DFT results

According to PBEsol on HSE06 geometries, Zr at the Hf position (Zr_Hf) in HfO2 (#29) (charge -1, spin 1/2, about C1 symmetry, nucleus: Hf with 7 O at 2.05 to 2.23 Å, 3.39 Å from the atom with the most spin) (remark: hardly checked against measurements for such a metal; the electron may be partly the host's own; the isotropic part lacks core polarization) has an isotropic ¹⁷⁷Hf hyperfine coupling a of -4.34 MHz and an axial ¹⁷⁷Hf hyperfine coupling b (A∥ = a + 2b) of 1.41 MHz.
At the r2SCAN on HSE06 geometries level, Ta at the Hf position neighboring Sc at the Hf position (Ta_Hf–Sc_Hf) in ordered Hf0.5Zr0.5O2 (#7) (polar orthorhombic phase, Hf and Zr in alternate (001) planes, charge -1, spin 1/2, about C1 symmetry, nucleus: Hf with 7 O at 2.04 to 2.27 Å, 3.79 Å from the atom with the most spin) (remark: hardly checked against measurements for such a metal; the isotropic part lacks core polarization) shows an isotropic ¹⁷⁷Hf hyperfine coupling a of 2.04 MHz and an axial ¹⁷⁷Hf hyperfine coupling b (A∥ = a + 2b) of 0.37 MHz.